Simulation summary

formula; symmetry; theory; DOS at E_F [per eV per atom]
La2MnIr4Si3 (lanthanum manganese iridium silicide); P-4m2; r2SCAN; 0.53
Mg2Ir5AlSi2 (magnesium iridium aluminum silicide); P4/mbm; r2SCAN; 0.30
Y3Pt4Ge13 (yttrium platinum germanide); R3c; r2SCAN; 0.27
ordered Zr0.5Ti0.5Ni2; F-43m; r2SCAN; 1.04
intermetallic Hf2AlSn; P2_1/m; r2SCAN; 0.44
intermetallic NbIn; I4/mmm; r2SCAN; 0.74
intermetallic Mg3Rh2Ga7; C2/c; r2SCAN; 0.30
EuOBr (europium(III) oxybromide); P4/nmm; r2SCAN+rVV10; 0.25
intermetallic NbNi9Al2; P4/mmm; r2SCAN; 0.46
Y3Pd5Si; Imma; r2SCAN; 0.43
Y7PdS5 (yttrium palladium sulfide); Cmcm; r2SCAN; 0.44
LaCm2N3; C2/m; r2SCAN; 0.070
MgPd6As2 (magnesium palladium arsenide); C2/m; r2SCAN; 0.43
Ga7Sn6; R-3m; r2SCAN; 0.39
intermetallic HfNiIr; Cmcm; r2SCAN; 0.56
MgSiB; R3m; r2SCAN; 0.17